{"compound": "zinc-blende GaP", "space_group": "F-43m", "system": "N on P's site next to a vacancy of Ga, charge -2, spin 1/2, about C1 symmetry, nucleus: P with 4 Ga at 2.36 to 2.41 Å, 3.96 Å from the atom with the most spin", "method": "DD-PBE0 on HSE06 geometries", "remark": "the isotropic part lacks core polarization", "³¹P Fermi contact hyperfine constant [MHz]": 34.8, "³¹P dipolar HFC A_dip (A∥ = A_iso + 2A_dip) [MHz]": 15.9}